First-principles data

Crystal; Space group; Method; Remark; Bulk modulus [GPa]
ZrPt2Cu; I4/mmm; EAM (force field); doubtful: it relaxed to a cell whose proportions differ from the given one's by over 8%; 164
PbRb2Se2O8; #166; SevenNet-l3i5 (machine-learned potential); -; 33